First-principles data

r2SCAN gives YFe<sub>12</sub>B<sub>6</sub> (space group R-3m, no. 166) an electric field gradient (EFG) V<sub>zz</sub> at yttrium nuclei of -6.04 ×10²¹ V/m², a quadrupole asymmetry parameter for yttrium of 0.00, an electric field gradient (EFG) V<sub>zz</sub> at boron nuclei of 0.94 ×10²¹ V/m², a quadrupole asymmetry parameter for boron of 0.52, an absolute value of the nuclear quadrupole coupling constant of boron of 0.925 MHz and a B NQR frequency ν<sub>NQR</sub> (highest line) of 0.483 MHz.
r2SCAN predicts that Pt<sub>2</sub>InSe<sub>3</sub> (space group P-3m1, no. 164) has a free-carrier plasma energy without interband screening of 2.45 eV, a lowest principal unscreened plasma frequency of 2.33 eV, an energy of the lowest plasmon mode of 18.94 eV, an opaque-surface solar absorptance α<sub>sol</sub> of 49 %, a visible light transmittance of a 10 nm film of 29 % and a width of the photon-energy range with hyperbolic dispersion of 0.00 eV.
r2SCAN gives HfPd<sub>4</sub>Zn<sub>2</sub>Ga (space group P4/mmm, no. 123) a formation energy from the elements of -0.62 eV per atom.
r2SCAN predicts that auerbakhite (Tl<sub>2</sub>MnAs<sub>2</sub>S<sub>5</sub>) has an energy above the convex hull of 6 meV/atom, an E<sub>coh</sub> of 3.27 eV per atom, a density ρ of 5.12 g/cc and a spin-orbit-corrected formation energy per atom of -0.456 eV per atom.
r2SCAN gives TlPF<sub>6</sub> (space group R-3, no. 148) an in-plane (ab) electron effective mass of 0.72 mₑ and an electron effective mass m<sub>e</sub>* along the c direction of 0.84 mₑ.
r²SCAN+rVV10 predicts that NpPo (space group R-3m, no. 166) has a 6d orbital population per Np atom (occupied states) of 2.3, a mean energy of the filled neptunium 6d states measured from the Fermi level of -3.07 eV, a 5f orbital population per Np atom (occupied states) of 4.3, a mean energy of the filled neptunium 5f states measured from the Fermi level of -1.43 eV, a 6p orbital population per Po atom (occupied states) of 4.2 and a mean energy of the filled polonium 6p states measured from the Fermi level of -3.95 eV.
r²SCAN+U+rVV10 predicts that C18H30Ni2O24Zn (space group C2) has an effective mass of holes in the b direction of 17 mₑ.
r2SCAN gives Mn<sub>2</sub>CoB<sub>2</sub> (space group P4/mbm, no. 127) a mean Mn Bader volume of 8.9 Å^3, a mean Co Bader volume of 10.5 Å^3 and a mean B Bader volume of 8.6 Å^3.